Computed values

Within r²SCAN+rVV10, sodium scandium tin chloride (NaScSnCl6) [P-31c] is found to have a mean Bader basin volume V_Bader of Na of 8.8 Å3, a mean Bader basin volume V_Bader of Sc of 9.7 Å3, a mean Bader basin volume V_Bader of Sn of 22.4 Å3 and a mean Bader basin volume V_Bader of Cl of 31.9 Å3. gold vanadium sulfide (AuVS2) [P63/mmc] was studied in r²SCAN, where its mean Bader basin volume V_Bader of Au equals 22.1 Å3, its mean Bader basin volume V_Bader of V equals 9.2 Å3 and its mean Bader basin volume V_Bader of S equals 18.7 Å3. cesium lanthanum plutonium telluride (Cs4La3PuTe8) [R-3m] was studied in r²SCAN+rVV10, where its mean Bader basin volume V_Bader of Cs equals 41.1 Å3, its mean Bader basin volume V_Bader of La equals 24.0 Å3, its mean Bader basin volume V_Bader of Pu equals 24.1 Å3 and its mean Bader basin volume V_Bader of Te equals 52.0 Å3. Zr2GeAs [R-3m] was studied in r²SCAN, where its mean Bader basin volume V_Bader of Zr equals 14.7 Å3, its mean Bader basin volume V_Bader of Ge equals 26.0 Å3 and its mean Bader basin volume V_Bader of As equals 26.4 Å3. Within r²SCAN, the Ba-Pt-Cu compound Ba4PtCu3 [Pmm2] is found to have a mean Bader basin volume V_Bader of Ba of 32.9 Å3, a mean Bader basin volume V_Bader of Pt of 35.0 Å3 and a mean Bader basin volume V_Bader of Cu of 29.7 Å3. yttrium titanium rhodium germanide (Y2TiRh4Ge3) [P-4m2] was studied in r²SCAN, where its mean Bader basin volume V_Bader of Y equals 15.4 Å3, its mean Bader basin volume V_Bader of Ti equals 11.0 Å3, its mean Bader basin volume V_Bader of Rh equals 20.9 Å3 and its mean Bader basin volume V_Bader of Ge equals 16.9 Å3. Within r²SCAN, magnesium platinum germanide (Mg2Pt2Ge) [C2/c] is found to have a mean Bader basin volume V_Bader of Mg of 6.1 Å3, a mean Bader basin volume V_Bader of Pt of 27.8 Å3 and a mean Bader basin volume V_Bader of Ge of 19.3 Å3. Within r²SCAN, lanthanum nickel antimonide (LaNiSb) [P63mc] is found to have a mean Bader basin volume V_Bader of La of 22.8 Å3, a mean Bader basin volume V_Bader of Ni of 18.5 Å3 and a mean Bader basin volume V_Bader of Sb of 30.2 Å3. niobium cobalt arsenide (Nb2CoAs) [P21/m] was studied in r²SCAN, where its mean Bader basin volume V_Bader of Nb equals 14.6 Å3, its mean Bader basin volume V_Bader of Co equals 14.3 Å3 and its mean Bader basin volume V_Bader of As equals 18.4 Å3. Within r²SCAN, stannite Cu2ZnGeS4 [I-42m] is found to have a mean Bader basin volume V_Bader of Cu of 13.6 Å3, a mean Bader basin volume V_Bader of Zn of 13.1 Å3, a mean Bader basin volume V_Bader of Ge of 13.3 Å3 and a mean Bader basin volume V_Bader of S of 23.6 Å3. NiFe2(PO4)2 [P21] was studied in r²SCAN+U, where its mean Bader basin volume V_Bader of Ni equals 9.4 Å3, its mean Bader basin volume V_Bader of Fe equals 10.3 Å3, its mean Bader basin volume V_Bader of P equals 2.8 Å3 and its mean Bader basin volume V_Bader of O equals 13.9 Å3. CaSb3F15 [P212121] was studied in r²SCAN, where its mean Bader basin volume V_Bader of Ca equals 11.5 Å3, its mean Bader basin volume V_Bader of Sb equals 12.3 Å3 and its mean Bader basin volume V_Bader of F equals 15.8 Å3. lithium cobalt ruthenium fluoride (LiCoRuF6) [P-31c] was studied in r²SCAN+U, where its mean Bader basin volume V_Bader of Li equals 2.8 Å3, its mean Bader basin volume V_Bader of Co equals 9.0 Å3, its mean Bader basin volume V_Bader of Ru equals 12.2 Å3 and its mean Bader basin volume V_Bader of F equals 12.3 Å3. Within r²SCAN+rVV10, MnSbTe4 [C2/m] is found to have a mean Bader basin volume V_Bader of Mn of 12.9 Å3, a mean Bader basin volume V_Bader of Sb of 24.4 Å3 and a mean Bader basin volume V_Bader of Te of 34.2 Å3. Cs3Ti2Cl9 [P63/mmc] was studied in r²SCAN+U+rVV10, where its mean Bader basin volume V_Bader of Cs equals 35.9 Å3, its mean Bader basin volume V_Bader of Ti equals 9.4 Å3 and its mean Bader basin volume V_Bader of Cl equals 30.7 Å3. strontium gold germanide (Sr3Au4Ge4) [Immm] was studied in r²SCAN, where its mean Bader basin volume V_Bader of Sr equals 19.3 Å3, its mean Bader basin volume V_Bader of Au equals 27.5 Å3 and its mean Bader basin volume V_Bader of Ge equals 22.8 Å3.